Calculated properties

At the PBE level, TiTaWMo (Cmm2) ((010) plane strained biaxially by +1.6%) shows a N(E) within ~0.2 eV of E_F of 1.139 states/eV per atom, an energy relative to the unstrained structure of 6.485 meV atom⁻¹ and an avg. in-plane stress (+ = tension) of 4.044 GPa.

According to LDA, 4H-Ag (P63/mmc) (-1.2% biaxial strain in the (0001) plane) has a N(E) within ~0.2 eV of E_F of 0.272 states/eV per atom and an avg. Fermi velocity v_F of 13.64 10⁵ m/s.

At the AM05 level, NiAl (Pnma) shows a N(E) within ~0.2 eV of E_F of 0.375 states/eV per atom.

At the PBE level, RuNiSi4 (R-3m) (under 6 GPa) shows a N(E) within ~0.2 eV of E_F of 0.334 states/eV per atom.

At the LDA level, BiSbTe4 (P-6m2) shows a N(E) within ~0.2 eV of E_F of 0.707 states/eV per atom.

According to LDA, Au2Bi2PNCl2 (R3m) has a N(E) within ~0.2 eV of E_F of 0.339 states/eV per atom.

At the revPBE level, B2 HfRu (-3% biaxial strain parallel to (110), zero out-of-plane strain) shows a N(E) within ~0.2 eV of E_F of 0.219 states/eV per atom.

According to PBEsol, rammelsbergite (nickel diarsenide) (+1.2% [010] uniaxial strain) has a N(E) within ~0.2 eV of E_F of 0.411 states/eV per atom, an energy relative to the unstrained structure of 1.626 meV atom⁻¹ and a uniaxial stress (+ tensile, − compressive) of 2.682 GPa.